First-principles data

crystal	space group	system	functional	remark	result	experiment
Ge₂SiCN₄O₂	P1	-	LDA	-	calculated energy gap 3.60 eV	-
WMoTe₄	-	nanosheet	r²SCAN+SOC	-	VBM depth below vacuum 4.75 eV	-
FeCoNi	I4mm	-	revTPSS	-	mean density of states in a window of roughly ±0.2 eV centred on EF 1.036 states/eV per atom; mean magnitude of the group velocity on the Fermi surface 2.185 10⁵ m/s; spin polarisation near the Fermi level -72.29 %; highest spin moment of any atom 2.714 μB	-
InAlO₃	P6₃/mmc	P = 4.5 GPa	HSE06@PBE	-	calculated Eg^dir 4.522 eV	-
HfZr2TiO8	Cm	-3.6% uniaxial strain along [100]	r2SCAN	-	first-shell Ti bond distance (max.) 2.028 angstrom; mean transverse strain ε_trans 1.218 %	-
Hf5Nb3N8	P2/m	-1.5% uniaxial strain along [100], other dimensions held	PET-OMAD-S (machine-learned potential)	-	E_strain 3.397 meV/atom; axial stress under uniaxial loading (tensile positive) -6.586 GPa	-
Ni₂SiO₄	Fd-3m	-1.2% (111) biaxial strain	AM05	-	calculated energy gap 0.48 eV	-
KLaAu₄O₈	I-4	+2% (001) biaxial strain	SevenNet-0 (machine-learned potential)	-	E_strain 4.294 meV/atom; average of the two in-plane principal stresses (tension taken as positive) 2.232 GPa	-
IrAl₂	P4/mmm	-	PBE	-	softest optical mode frequency at q = 0 (negative if unstable) 185.9 cm⁻¹	-
Ta₃Cr₃Ga₂	Pmm2	-	optB88-vdW	-	net spin moment 0.00 μB per atom	-
In₂Ga₂P₃Sb	Pm	-	SevenNet-0 (machine-learned potential)	-	bulk modulus 51 GPa	-
BaSrTi₂O₆	Cm	-	SevenNet-l3i5 (machine-learned potential)	-	volume per atom 12.9 Å^3/atom	-
SrAgNiAs2	I-4m2	-1% biaxial strain in the (001) plane	PBEsol	-	mean density of states in a window of roughly ±0.2 eV centred on EF 0.384 states/eV per atom; E_strain 1.065 meV/atom; average of the two in-plane principal stresses (tension taken as positive) -0.875 GPa	-
Al₄HfZrC₅	R3m	ε_biax = +2.4% in the (0001) plane, all other strains zero	PET-OMat-S (machine-learned potential)	-	E_strain 19.71 meV/atom; average of the two in-plane principal stresses (tension taken as positive) 10.37 GPa	-
rutile HfO2	P42/mnm	-	PBEsol	doubtful: it includes the strain energy of another functional's geometry	formation energy from the elements -3.58 eV per atom	HfO2 (phase not stated): formation enthalpy -1113.5 kJ/mol, or -3.8469 eV/atom (298 K)
AlB2N2P	Cm	-	rVV10	-	volume per atom 13.7 Å^3/atom	-